First-principles data

Within PBE0-D3(BJ)//ωB97X-D3(BJ), AlHI → AlI + H (gas phase) (remark: not checked against measurements) is found to have a BDE at 0 K of 1.60 eV.

A Zn atom (neighbours O at 1.97, 2.05, 2.14 and 2.32 Å; H at 1.65 Å; nearest metal Zn at 2.70 Å; 1.65 Å from the defect) at interstitial H (charge -1; as H on metal; nearest metals Zn at 1.6 Å, Zn at 1.8 Å, Ga at 3.0 Å, Zn at 3.4 Å and Zn at 3.4 Å) in amorphous phase of InGaZnO4 (3 K/ps quench) was studied in r²SCAN (remark: not checked against measurements; a learned potential made the glass; usually not the lowest form at this charge; includes a lasting rearrangement of the glass; without the cell's charged background, about 0.2 eV higher per unit of positive charge; with the core hole its sign may differ), where its initial-state chemical shift of the Zn 1s binding energy from its mean in the defect-free film equals 0.40 eV and its initial-state ΔBE(Zn 1s) vs. the same atom without the defect equals 0.31 eV.

Within detailed balance with unit sticking on rev-vdW-DF2, PH3 adsorbed on Ni-terminated δ-Ni2Si(100) (axes b < a < c) (remark: this method missed its lab check on binding energies) is found to have a log10(kd/s⁻¹) for desorption at 200 °C of 0.1, a log10(kd/s⁻¹) for desorption at 300 °C of 2.7 and a log10(kd/s⁻¹) for desorption at 400 °C of 4.5.

Decohesion at a (0001) layer of copper atoms substituting for ruthenium in ruthenium metal (Ru) in #194 (Cu coverage 3.95 atoms nm⁻² or 1 per 4 primitive 1×1 cells, no net cell charge, cleavage through a 2.13 Å interlayer gap) was studied in r2SCAN+rVV10 on r2SCAN geometries (remark: the same calculation in r2SCAN missed its lab check), where its change in relaxed work of separation per Cu atom (bulk-to-surface segregation energy, negative if embrittling) equals -1.01 eV and its relative change in relaxed cleavage energy compared with the pristine crystal equals -9.8 %.

loss of one H atom from adsorbed CHOH to the surface, forming COH* and H*, on Si-terminated CoSi2(111) was studied in RPBE//rev-vdW-DF2, where its intrinsic activation energy of the surface step, from the adsorbed reactant equals 1.20 eV.

the NH3-aided aqueous reaction of water with the SiO2 model cluster SiF3-OSiH3 that breaks the Si–O bond (with 3 extra explicit water molecules and 1 M etchant, via an associative route) was studied in r2SCAN-D4/SMD//B3LYP-D4 (remark: this method missed its lab check), where its ΔG(separated reactants → reactant complex) at 25 °C equals 26.0 kJ/mol, its ΔG(INT1, adduct) at 25 °C relative to separated reactants equals -2.1 kJ/mol, its G(INT2, adduct) − G(separated reactants) at 25 °C equals -42.3 kJ/mol, its ΔG(isolated reactants → TS3) at 25 °C with the Si-O bond forming in TS3 equals -12.2 kJ/mol, its G_rel of the 3rd intermediate (adduct, T = 25 °C, zero at isolated reactants) equals -18.5 kJ/mol and its free energy of TS4 (3 hydrogen transfers) relative to the isolated reactants at 25 °C equals 2.8 kJ/mol.

Within ωB97M-V//ωB97X-D3(BJ), gaseous W(CO)3(SMe2) (name: tricarbonyl(dimethyl sulfide)tungsten) (remark: not checked against measurements) is found to have an adiabatic ionisation energy of 6.87 eV.

Within transition-state theory on rev-vdW-DF2//r2SCAN+rVV10, bis(cyclopentadienyl)ruthenium adsorbed on a full inhibitor layer of aniline (bound by aniline → C6H6N* + ½ H2; 4.5 per nm²) on clean TiN(100) (1.78 nm² surface unit cell) (remark: not checked against measurements; its electronic state is in doubt; with estimated vibrations) is found to have an Ea(molecular desorption, 250 °C) in the Arrhenius rate law of 0.36 eV, a log10(k_des/s⁻¹) for molecular desorption at 150 °C of 11.9 and a log10(k_des/s⁻¹) for molecular desorption at 250 °C of 12.8.

the formation of Al(CH3)* and CH3* from Al(CH3)2* on NiAl(110) was studied in non-spin-polarized r2SCAN+rVV10//rev-vdW-DF2 (remark: the same calculation in rev-vdW-DF2 missed its lab check; these minima needn't be the lowest), where its forward barrier height from the neighbouring reactant-side minimum to the transition state equals 0.358 eV and its activation energy for the back reaction from the local minimum just after the saddle point equals 0.096 eV.

interstitial hydrogen near the interfaces of SiO2 with the two polar faces of GaN (3.4 Å into the amorphous SiO2 from interface 2, the N face, (000-1), of GaN against SiO2, bonded to 1 O at charge +1, bonded to 1 Ga at charge -1, Fermi level at the VBM of GaN, against H2 molecules) was studied in r²SCAN (remark: one site in one model; includes a wider rearrangement of the stack; not checked against measurements), where its defect formation energy E_f for q = -1 equals 2.73 eV.

A Na_C center in carbon (C) in #227 (charge q = 0, 2S = 3) was studied in r2SCAN + T-matrix (remark: not checked against measurements; leaves out scattering by the defect's spin or reorientation; rough, as a distortion around the defect is nearly unstable), where its ν_res for phonon scattering equals 3.0 THz.

Within r2SCAN-D4//ωB97X-D3(BJ), the reaction PdBr2(g) + e⁻ → PdBr⁻(g) + Br(g) (remark: not checked against measurements) is found to have a thermochemical threshold at 0 K of 0.07 eV.